Compound	Case	Functional	Remark	Result
Mo(CO)2 adsorbed on Mo(321)	-	optB88-vdW//rev-vdW-DF2	the same calculation in rev-vdW-DF2 missed its lab check	E_form using solid Mo and CH4, H2O and H2 gases as references 1.07 eV
atomic Ru adsorbed on Ru(0001)	-	optB88-vdW//rev-vdW-DF2	the same calculation in rev-vdW-DF2 missed its lab check	formation energy, Ru(s) reference 1.26 eV
interstitially incorporated N2 molecule in amorphous InGaZnO4 prepared by melt quenching at 270 K/ps	at a void-edge site hosting molecular N2 at q = 0, one N coordinated to In at 2.49 Å, the other not metal-coordinated, EF = EC, N2 gas reference	DD-PBE0	a learned potential made the glass; not checked against measurements; without dispersion; one site in one model	ΔEf (charge 0) 1.14 eV
H adatom on Ir(211) precovered with 14.6 F atoms per nm²	1.09 nm² of surface per periodic cell	optB88-vdW//rev-vdW-DF2	the same calculation in rev-vdW-DF2 missed its lab check on clean surfaces; the layer has a lower arrangement that the search missed	formation energy referenced to gas-phase H2 -0.16 eV; ΔE_ads relative to the clean surface (positive = weaker adsorption) 0.55 eV